DFT results

Q: What does DFT (r2SCAN) give for Mg segregant at the Al-terminated Mo(110)/α-Al$_2$O$_3$(0001) coincidence interface (most stable site, one solute atom per 0.77 nm², matched at 11:4 surface cells, rotated by 7.1°, Al2O3 strained by 2.4% and -3.9%) (remark: an idealized interface, with no sites tried inside the Al2O3)?
A: The nearest O neighbor distance of the Mg solute is 1.92 Å, the net atomic charge of the Mg solute (Bader) is 1.67 e and the Voronoi cell volume of the Mg solute is 13.9 Å3.

Task: estimate the DFT (r2SCAN) result for Mg at the coincidence interface of Mo(110) with O-terminated α-quartz SiO2(0001) (most stable site, one solute atom per 1.19 nm², matched at 17:6 surface cells, rotated by 4.7°, SiO2 strained by -0.9% and -4.3%) (remark: an idealized interface, with no sites tried inside the SiO2; the partner has distorted).
Answer: nearest O neighbor distance of the Mg solute 1.98 Å, net atomic charge of the Mg solute (Bader) 1.72 e and Voronoi cell volume of the Mg solute 13.2 Å3